Computed values

amorphous SiC:H dielectric whose H atomic fraction is 42% (represented by Si40C44H60), reaction Si-CH3 + H2S → Si-SH + CH4 of one molecule with one Si-CH3 bond, at one 1.85 Å bond picked for a low transition state, with the attacked Si bonded to 4 C, and the leaving C to 3 H and 1 Si at angles of 105°, 111° and 116° to the bond, with the molecule beside it, before it reacts by r2SCAN+rVV10 (remark: the glass is a bond-switching model) -> distance from the attacked Si to the leaving C 1.85 Å, distance from the attacked Si to the molecule's S 3.68 Å, distance from the molecule's S to the transferred H 1.35 Å, distance from the leaving C to the transferred H 3.05 Å
wurtzite GaN with Ca on 16.7% of the cation sites and Zr on 16.7% of the cation sites, (0001) film at 0% biaxial strain, one quasi-random Ga32Ca8Zr8N48 cell, single domain by r2SCAN+rVV10 -> clamped-ion piezoelectric constant e33 -0.82 C/m², internal-strain part of the piezoelectric constant e33 2.31 C/m², clamped-ion elastic constant C33 348 GPa
the reaction SiH2I2* → SiHI2* + H* on Si-terminated PtSi(011) (axes b < a < c) precovered with 6.3 I per nm², 1.58 nm² cell by optB88-vdW//rev-vdW-DF2 (remark: the same calculation in rev-vdW-DF2 missed its lab check on clean surfaces' barriers; it binds differently on the clean surface) -> energy of the transition state less that on the clean surface, both relative to the gas 1.73 eV
amorphous phase of GeS2, reaction Ge-S + H2S → Ge-SH + H-S of one molecule with one Ge-S bond, lowest value found among bonds of this type by rev-vdW-DF2 on r2SCAN+rVV10 geometries (remark: barely checked against measurements; a learned potential made the glass; probably about 0.2 eV too low, to judge by coupled cluster on molecules; the attacked bond doesn't fully break) -> transition-state energy (relative to the free gas and the empty glass) -0.24 eV
reaction Ni(CH2CHCH2)(Cp)* → Ni(CH2CCH2)(Cp)* + H* on Si-terminated NiSi2(111) precovered with 5.2 CH2CHCH2 per nm², simulation cell of 1.15 nm² in the surface plane by harmonic transition-state theory on RPBE//rev-vdW-DF2 (remark: the layer has a lower arrangement that the search missed; the surface itself rearranges; counts from the reactant's rearranged layer; the top may be too high, as its layer is in a higher form than the reactant's; the search may have missed a lower arrangement of the layer; may be too fast, as any rise to the separated fragments isn't counted) -> log10 of the reaction probability per collision from the gas (300 °C, if the layer doesn't block it) -39.4
pristine (0001) facet of β-phase Si3N4, N atom (in C11H22HfN3; bonded to 2 C and Hf) of reacted HfCp(NMe2)3 (split into C11H22HfN3 (on N and Si) and H (on N)), adsorbed at a surface density of 0.67 × 10¹⁴ per cm² by r2SCAN on r2SCAN+rVV10 geometries (remark: the surface is metastable, as it has a lower form; other products may be lower) -> Bader charge of N (ground state) -1.25 e, Bader charge of N (with the core hole, counting its charge) -1.18 e, adsorbate's gain of Bader electrons with the core hole (which overstates the charge transfer) 0.19
CH3OH on PF3-precovered Ir(111) (2.9 PF3/nm²), simulation cell of 1.03 nm² in the surface plane by rev-vdW-DF2 (remark: this method missed its lab check on clean surfaces) -> adsorption energy (negative if bound) -0.76 eV, change in adsorption energy from the clean surface (positive if weaker) -0.05 eV
beta-Ga2O3 (#12), Li–vacancy defect pair (Li_Ga–V_O), CN(Ga site) = 4 O at 1.84 Å on average, CN(O site) = 3 Ga at 1.91 Å on average, total moment 2 μ_B in the +2 charge state and 1 μ_B in the +1 charge state by HSE (remark: the carrier changes its orbital on the way; the host also self-traps holes; from an extrapolated curve; such barriers missed their lab check, and real ones can be far lower) -> classical capture barrier from the configuration-coordinate curves (hole capture at charge +1) 0.07 eV, Marcus capture barrier (hole capture at charge +1) 0.07 eV
alpha-Al2O3 (#167), N–Y defect pair (N_O–Y_Al), charge 0, spin 1/2, about C1 symmetry, nucleus: Y with 5 O at 2.06 to 2.28 Å and 1 N at 2.31 Å, part of the defect, 2.31 Å from the atom with the most spin by r2SCAN on HSE06 geometries -> net spin on the atom (in its Voronoi cell) 0.026 electrons
alpha-cristobalite SiO2 (101) surface carrying 4.9 × 10¹⁴ single silanols/cm², those unreacted O-H bonds that were held in place (4 per cell) around the step O-HfCl3* + tBuOH → O-HfCl2(OtBu)* + HCl (earlier: HfCl4 binds at O-H and loses Cl as HCl), lateral cell size 1.6 nm² by finite-field PBEsol (remark: not checked against measurements; the product may have lower forms; each bond is taken as a local mode) -> summed infrared intensity of their stretches (after the step, field normal to the surface) 151 km/mol
h-BN, Mg–vacancy defect pair (Mg_B–V_N), at the measured lattice, charge -1, spin 1/2, about Cs symmetry, nucleus: N with 3 B at 1.46 to 1.55 Å, 1.55 Å from the atom with the most spin, mean of 2 alike by r2SCAN on HSE06 geometries (remark: in a test radical the isotropic part was over 25% off the all-electron value) -> isotropic ¹⁴N hyperfine coupling a -0.02 MHz, axial ¹⁴N hyperfine coupling b (A∥ = a + 2b) 1.11 MHz
amorphous HfO2 on an amorphous InGaZn4O7 substrate, O atom (bonded to 3 Hf at 2.02 to 2.38 Å and 1 Zn at 2.04 Å; 1.4 Å from the defect's centre; 3.5 Å into the amorphous HfO2 from the interface) at an O vacancy (charge +2; 3.1 Å into the amorphous HfO2 from the interface) in a stack by HSE06 ΔSCF (remark: atoms' shifts narrowly missed their lab check; one small model of the interface; includes a wider rearrangement of the stack) -> core-level O 1s binding-energy shift (relative to the same atom without the defect) 0.92 eV
fluorinated wurtzite ZnO(10-10), with 11.9 F per nm², ligand transfer F* + HfCl4 → Cl* + HfFCl3, which hands Cl to a top Zn atom (originally bonded to 4 F and 1 O), 1.34 nm² cell by RPBE//r2SCAN+rVV10 (remark: not checked against measurements; the surface is metastable, as it has a lower form) -> energy of the most strongly bound state found (relative to the separated reactants) -0.93 eV, reaction energy (from the most strongly bound state found to the separated products) 0.27 eV
TiC (#225), Be in solid solution, Δμi ≤ 0 and vacancy E_f ≥ 0 as the only bounds on the rich limits, no limits from other compounds by RPBE on r2SCAN geometries (remark: not checked against measurements) -> equilibrium activation energy of diffusion as an interstitial, from its most stable site (Ti-rich) 2.08 eV, equilibrium activation energy of diffusion as an interstitial, from its most stable site (C-rich) 1.94 eV
HF-mediated Si–Ge bond scission in the SiGe model cluster Si(OH)3-Ge(GeH3)3 in water, 3 additional explicit H₂O, etchant at 1 mol L⁻¹, associative reaction path by r2SCAN-D4/SMD//B3LYP-D4 (remark: this method missed its lab check) -> Gibbs energy of the reactant complex relative to the separated reactants (25 °C) 8.2 kJ/mol, Gibbs energy of the first transition state relative to the separated reactants (Si-F forms and 2 H transfers, 25 °C) 42.8 kJ/mol, Gibbs energy of the first intermediate relative to the separated reactants (adduct, 25 °C) 39.0 kJ/mol, Gibbs energy of the second transition state relative to the separated reactants (Si-Ge breaks, 25 °C) 37.6 kJ/mol, Gibbs energy of the second intermediate relative to the separated reactants (with the bond broken and a new group on the center, 25 °C) 14.4 kJ/mol, Gibbs energy of the third transition state relative to the separated reactants (H transfer, 25 °C) 9.0 kJ/mol
Mo3Al (Pm-3n), Re on Mo's site by RPBE on r2SCAN geometries (remark: not checked against measurements) -> solution energy (against bulk Re and bulk Mo) 0.08 eV